DFT results

We ran rev-vdW-DF2//r2SCAN+rVV10 on the reaction Ru(dmbd)(CO)3 → Ru(dmbd)(CO)2* + CO (Ru(dmbd)(CO)3 = tricarbonyl(2,3-dimethylbutadiene)ruthenium) on adsorbate-free amorphous HfO2 (simulation cell cross-section 1.19 nm²) (remark: not checked against measurements; one patch of a glass that a learned potential made) and found that its energy change of reaction from isolated reactants to adsorbed products is 0.03 eV and its net reaction energy with reactants and products at infinite separation is 0.06 eV.